According to HSE06 ΔSCF on r2SCAN+rVV10 geometries, a C atom (bonded to 3 H and Si; one of 3 alike) of intact adsorbed SiMe3(OMe) on dehydrated amorphous SiO₂ with strained, exposed Si sites and 1.4 free OH/nm² (at a coverage of 0.69/nm²) (remark: its lab check passed, but had no case like this; one small patch, and a learned potential made the glass; the surface is metastable, as it has a lower form) has an EB(C 1s) (adsorbate-free surface E_vac = 0, calibrated to one experimental line) of 290.70 eV.